Simulation summary

At the LAK on r2SCAN geometries level, a Ga atom (bonded to 4 O; 3.87 Å from the defect) at an O vacancy (charge 0; the missing O was bonded to 1 In, 1 Ga and 1 Zn; nearest metals Zn at 1.7 Å, In at 2.0 Å, Ga at 2.6 Å, Zn at 3.2 Å and Ga at 3.6 Å) in amorphous In-Ga-Zn-O (In:Ga:Zn = 1:3:2) (remark: such values missed their lab check; a learned potential made the glass; the sign means little, as η is near 1) shows a ⁷¹Ga QCC (C_Q) of 8.8 MHz.

At the LAK on r2SCAN geometries level, a Ga atom (bonded to 5 O; 3.92 Å from the defect) at an O vacancy holding one H (charge +1; as H on metal; the missing O was bonded to 3 In and 1 Ga; nearest metals Ga at 1.9 Å, In at 2.2 Å, In at 2.4 Å, In at 2.6 Å and Zn at 3.3 Å) in low-density a-InGaZnO4 (ρ = 5.53 g/cm³) (remark: such values missed their lab check; a learned potential made the glass; includes a lasting rearrangement of the glass) shows a ⁷¹Ga QCC (C_Q) of 14.6 MHz.

According to r2SCAN, a Ga atom (bonded to 4 O; 3.82 Å from the defect) at interstitial H (charge +1; as a hydroxyl; nearest metals Ga at 2.3 Å, Zn at 2.5 Å, Ga at 2.5 Å, Ga at 2.5 Å and Zn at 2.8 Å) in amorphous In-Ga-Zn-O (In:Ga:Zn = 1:4:1) (remark: such values missed their lab check; a learned potential made the glass) has a ⁷¹Ga QCC (C_Q) of 13.4 MHz and an EFG asymmetry parameter η of 0.20.

At the r2SCAN level, a Ga atom (neighbours O at 1.82, 1.89, 1.98 and 2.05 Å; H at 1.66 Å; nearest metal Ga at 2.98 Å; 1.66 Å from the defect) at an O vacancy holding one H (charge +1; as H on metal; the missing O was bonded to 3 In and 1 Ga; nearest metals Ga at 1.9 Å, In at 2.2 Å, In at 2.5 Å, In at 2.8 Å and In at 3.2 Å) in indium gallium oxide (amorphous, 1 In per 1 Ga) (remark: such values missed their lab check; a learned potential made the glass) shows a ⁷¹Ga QCC (C_Q) of -15.4 MHz and an EFG asymmetry parameter η of 0.45.

According to r2SCAN with semicore states, a Ga atom (bonded to 4 O at 1.83 to 1.89 Å) (the higher in coupling of 2 such) in Ga2O3 in the amorphous state (quenched structure 3, no defects) (remark: such values missed their lab check; a learned potential made the glass) has a ⁷¹Ga QCC (C_Q) of -13.0 MHz.

At the r2SCAN level, a Ga atom (neighbours O at 1.87, 1.90, 1.93 and 1.97 Å; H at 1.69 Å; nearest metal Ga at 2.91 Å; 1.69 Å from the defect) at an O vacancy holding one H (charge +1; as H on metal; the missing O was bonded to 1 In and 2 Ga; nearest metals Ga at 2.0 Å, In at 2.0 Å, Ga at 2.4 Å, Ga at 3.5 Å and Zn at 3.5 Å) in amorphous In-Ga-Zn-O (In:Ga:Zn = 2:3:1) (remark: such values missed their lab check; a learned potential made the glass) shows a ⁷¹Ga QCC (C_Q) of 15.0 MHz and an EFG asymmetry parameter η of 0.40.

At the LAK on r2SCAN geometries level, a Ga atom (bonded to 4 O; 3.83 Å from the defect) at an O vacancy (charge 0; the missing O was bonded to 2 In and 2 Ga; nearest metals Ga at 1.5 Å, Ga at 1.9 Å, In at 2.4 Å, In at 2.5 Å and Zn at 3.5 Å) in amorphous In-Ga-Zn oxide (In:Ga:Zn = 4:2:3) (remark: such values missed their lab check; a learned potential made the glass; it may ionize in a larger cell) shows a ⁷¹Ga QCC (C_Q) of -7.2 MHz.

At the HSE06 on r2SCAN geometries level, a Ga atom (bonded to 4 O; 3.66 Å from the defect) at interstitial H (charge -1; as H on metal; nearest metals Zn at 1.7 Å, Ga at 1.7 Å, Zn at 2.3 Å, Zn at 2.7 Å and Ga at 3.1 Å) in amorphous In-Ga-Zn oxide (In:Ga:Zn = 4:1:1) (remark: such values missed their lab check; a learned potential made the glass; usually not the lowest form at this charge) shows a ⁷¹Ga QCC (C_Q) of -25.7 MHz.

At the HSE06 on r2SCAN geometries level, a Ga atom (bonded to 5 O at 1.87 to 2.00 Å) in amorphous In-Ga-Zn-O (In:Ga:Zn = 3:1:2) (quenched structure 6, no defects) (remark: such values missed their lab check; a learned potential made the glass) shows a ⁷¹Ga QCC (C_Q) of 10.7 MHz.

At the LAK on r2SCAN geometries level, a Ga atom (bonded to 4 O at 1.82 to 1.98 Å) in gallium zinc oxide (amorphous, 2 Ga per 1 Zn) (quenched structure 2, no defects) (remark: such values missed their lab check; a learned potential made the glass) shows a ⁷¹Ga QCC (C_Q) of 27.1 MHz.

At the HSE06 on r2SCAN geometries level, a Ga atom (bonded to 4 O; 3.92 Å from the defect) at an O vacancy (charge 0; the missing O was bonded to 1 In, 1 Ga and 1 Zn; nearest metals Ga at 1.4 Å, In at 1.8 Å, Zn at 2.5 Å, In at 3.5 Å and In at 3.5 Å) in amorphous In-Ga-Zn-O (In:Ga:Zn = 1:1:4) (remark: such values missed their lab check; a learned potential made the glass; the sign means little, as η is near 1) shows a ⁷¹Ga QCC (C_Q) of 12.3 MHz.

At the HSE06 on r2SCAN geometries level, a Ga atom (bonded to 4 O; 2.95 Å from the defect) at interstitial H (charge +1; as a hydroxyl; nearest metals Zn at 2.5 Å, Zn at 2.5 Å, In at 2.7 Å, Ga at 2.9 Å and Zn at 3.0 Å) in amorphous In-Ga-Zn-O (In:Ga:Zn = 1:3:6) (remark: such values missed their lab check; a learned potential made the glass; the structure isn't a minimum in HSE06) shows a ⁷¹Ga QCC (C_Q) of 12.2 MHz.

At the r2SCAN with semicore states level, a Ga atom (bonded to 4 O at 1.85 to 1.88 Å) in indium gallium oxide (amorphous, 1 In per 5 Ga) (quenched structure 2, no defects) (remark: such values missed their lab check; a learned potential made the glass) shows a ⁷¹Ga QCC (C_Q) of 13.8 MHz.

At the LAK on r2SCAN geometries level, a Ga atom (bonded to 5 O; 3.85 Å from the defect) at an O vacancy holding two H (charge +2; as one H on metal and a hydroxyl; the missing O was bonded to 1 Ga and 3 Zn; nearest metals Ga at 1.9 Å, Zn at 1.9 Å, Zn at 2.1 Å, Zn at 2.8 Å and Zn at 3.3 Å) in gallium zinc oxide (amorphous, 1 Ga per 2 Zn) (remark: such values missed their lab check; a learned potential made the glass) shows a ⁷¹Ga QCC (C_Q) of -11.4 MHz.

At the LAK on r2SCAN geometries level, a Ga atom (bonded to 4 O; 3.90 Å from the defect) at interstitial H (charge +1; as a hydroxyl; nearest metals Zn at 2.5 Å, Zn at 2.5 Å, In at 2.7 Å, Zn at 2.7 Å and In at 3.0 Å) in amorphous In-Ga-Zn oxide (In:Ga:Zn = 2:1:3) (remark: such values missed their lab check; a learned potential made the glass) shows a ⁷¹Ga QCC (C_Q) of -8.0 MHz.

According to r2SCAN, a Ga atom (bonded to 4 O at 1.81 to 1.91 Å) in amorphous In-Ga-Zn-O (In:Ga:Zn = 2:1:1) (quenched structure 1, no defects) (remark: such values missed their lab check; a learned potential made the glass) has a ⁷¹Ga QCC (C_Q) of 17.0 MHz and an EFG asymmetry parameter η of 0.76.